Simulation summary

[r²SCAN] cubic Rh4Zn3Ge (Im-3m): first-step mass loss due to Zn release = 28.8 %